First-principles data

HSE06 hybrid DFT run on near-interface As vacancy at Al2O3 on As-terminated GaAs(001), 9.4 Å into the GaAs from interface 1, the upper As-terminated (001) face of GaAs against Al2O3, at a site bonded to 4 Ga (remark: one site in one model; this method missed its lab check) finished: defect transition level (+1/-1) above EV of GaAs = 0.71 eV, Ec − E(+1/-1), GaAs = 0.54 eV, E(+1/-1) − EV, with EV of amorphous Al2O3 = 4.62 eV, (+1/-1) charge transition level below the CBM of amorphous Al2O3 = 0.82 eV